Calculated properties

We ran BSE on r2SCAN on fluorite ThO2 and found that its linear dichroism of the O K edge is 0.00 Mb and its depth of the O K edge's first peak under the conduction band by the Bethe-Salpeter equation is 1.1 eV.